First-principles data

According to r²SCAN+rVV10, an inhibitor layer of hexamethyldisilazane (bound by SiMe3(NHSiMe3) + H* → SiC3H9* + SiC3H11N) on methylated amorphous SiO2 (a model of SiOCH), with 2.8 Si-CH3 and 1.4 OH per nm² (1.45 nm² cell) (remark: this method missed its lab check on layers' densities and losses; another form might fill its gaps; one patch of a glass that a learned potential made; the slab may have a lower form) has a ΔE_rxn per added molecule, 0 → 0.7 nm⁻² of -0.82 eV and a ΔE_rxn per added molecule, 0.7 → 1.4 nm⁻² of 0.40 eV.
At the r²SCAN+rVV10 on rev-vdW-DF2 geometries level, an ordered monolayer of the sulfonic acid C18H38O3S (R-SO3H → RSO3* + ½ H2, R = octadecyl) on unmodified copper (100) (remark: not checked against measurements; a small difference, which magnifies errors) shows a ΔE per added molecule (3.94 → 4.51 molecules/nm², ΔE < 0 favorable) of -3.6 eV and a ΔE per added molecule (4.51 → 5.26 molecules/nm², ΔE < 0 favorable) of -2.9 eV.